Calculated properties

| Formula | Space group | Functional | Elastic constant (C11) [GPa] | Elastic constant (C12) [GPa] | Elastic constant (C13) [GPa] | Elastic constant (C33) [GPa] | Elastic constant (C44) [GPa] | Elastic constant (C66) [GPa] |
|---|---|---|---|---|---|---|---|---|
| Ca2FeAsO6 | P4mm | r2SCAN+U | 279 | 77.4 | 72.8 | 81.7 | 49.4 | 45.7 |